Computed values

Formula & Space group & Method & Remark & Energy relative to the I-42m order [meV/atom] \\
\hline
Hf3ZrO8 & Amm2 & DFT (r2SCAN) & - & -0.082 \\
Al2BiLaO6 & P4/nbm & revTPSS & doubtful: it includes the strain energy of another functional's geometry & 3.826 \\